Q: What does r²SCAN+U shifted to the HSE06 gap give for HfFeBi2O6 [No. 14]?
A: The E_onset (direct absorption, α = 1/μm) is 3.37 eV, the calculated excess of the optical onset over the energy gap is 0.41 eV, the E_onset (direct absorption, α = 10/μm) is 4.12 eV, the α at 589 nm (direct transitions only) is 0.00 per μm and the ideal solar cell efficiency η (thickness L = 0.5 μm, direct absorption) is 2.6 %.

Q: What does r²SCAN+rVV10 shifted to the HSE06 gap give for C4H9N3O6 [P1]?
A: The E_onset (direct absorption, α = 1/μm) is 5.92 eV, the calculated excess of the optical onset over the energy gap is 0.36 eV, the E_onset (direct absorption, α = 10/μm) is 6.93 eV, the α at 589 nm (direct transitions only) is 0.00 per μm and the ideal solar cell efficiency η (thickness L = 0.5 μm, direct absorption) is 0.0 %.

Q: What does r²SCAN+rVV10 shifted to the HSE06 gap give for C2H9AgN2O2 [No. 14]?
A: The E_onset (direct absorption, α = 1/μm) is 5.36 eV, the calculated excess of the optical onset over the energy gap is 0.84 eV, the E_onset (direct absorption, α = 10/μm) is 5.47 eV, the α at 589 nm (direct transitions only) is 0.00 per μm and the ideal solar cell efficiency η (thickness L = 0.5 μm, direct absorption) is 0.0 %.

Q: What does r²SCAN shifted to the HSE06 gap give for Ba3SnO4 [Pmn21]?
A: The E_onset (direct absorption, α = 1/μm) is 3.57 eV, the calculated excess of the optical onset over the energy gap is 0.68 eV, the E_onset (direct absorption, α = 10/μm) is 3.69 eV, the α at 589 nm (direct transitions only) is 0.00 per μm and the ideal solar cell efficiency η (thickness L = 0.5 μm, direct absorption) is 0.8 %.

Q: What does r²SCAN+U+rVV10 shifted to the HSE06 gap give for Mn3K2Br8 [No. 12]?
A: The E_onset (direct absorption, α = 1/μm) is 4.84 eV, the calculated excess of the optical onset over the energy gap is 0.30 eV, the E_onset (direct absorption, α = 10/μm) is 5.53 eV, the α at 589 nm (direct transitions only) is 0.00 per μm and the ideal solar cell efficiency η (thickness L = 0.5 μm, direct absorption) is 0.0 %.

Q: What does r²SCAN+rVV10 shifted to the HSE06 gap give for C12H11N5O [No. 4]?
A: The E_onset (direct absorption, α = 1/μm) is 3.40 eV, the calculated excess of the optical onset over the energy gap is 0.02 eV, the E_onset (direct absorption, α = 10/μm) is 3.40 eV, the α at 589 nm (direct transitions only) is 0.00 per μm and the ideal solar cell efficiency η (thickness L = 0.5 μm, direct absorption) is 1.7 %.

Task: estimate the r²SCAN+rVV10 shifted to the HSE06 gap result for Fr3KTe2O6 [No. 164].
Answer: E_onset (direct absorption, α = 1/μm) 4.66 eV, calculated excess of the optical onset over the energy gap 0.11 eV, E_onset (direct absorption, α = 10/μm) 4.74 eV, α at 589 nm (direct transitions only) 0.00 per μm and ideal solar cell efficiency η (thickness L = 0.5 μm, direct absorption) 0.0 %

Task: estimate the r²SCAN shifted to the HSE06 gap result for Zn2NBr [No. 62].
Answer: E_onset (direct absorption, α = 1/μm) 3.55 eV, calculated excess of the optical onset over the energy gap 0.14 eV, E_onset (direct absorption, α = 10/μm) 4.61 eV, α at 589 nm (direct transitions only) 0.00 per μm and ideal solar cell efficiency η (thickness L = 0.5 μm, direct absorption) 1.1 %